* AlB2-type ZrB2 in P6/mmm, +0.5% biaxial strain in the (10-10) plane: MACE-MPA-0 (machine-learned potential) strain energy E_s 0.967 meV atom⁻¹, average in-plane stress (σ_xx + σ_yy)/2 (tensile > 0) 2.957 GPa
* Sc3InC in No. 221, on the lattice of Ti3InC: PET-OMAD-S (machine-learned potential) polycrystalline longitudinal sound velocity 8.058 km s⁻¹, isotropic aggregate V_S 4.649 km s⁻¹, elastic Debye temperature θ_D 625.7 K